Compound	System	Functional	Remark	Principal ¹⁸⁷Re hyperfine value (smallest in size) [MHz]	Principal ¹⁸⁷Re hyperfine value (middle in size) [MHz]	Principal ¹⁸⁷Re hyperfine value (largest in size) [MHz]	Core-polarization part of the isotropic ¹⁸⁷Re hyperfine coupling [MHz]
Si (silicon)	rhenium interstitial (Reᵢ), charge -1, spin 1, about Td symmetry, nucleus: Re with 10 Si at 2.46 to 2.71 Å, part of the defect and with the most spin	hybrid DFT (HSE06)	transition-metal guests' couplings missed their lab check; sensitive to the k-mesh; the orbital term is left out, and may be large	-60.9	-60.9	-60.9	-443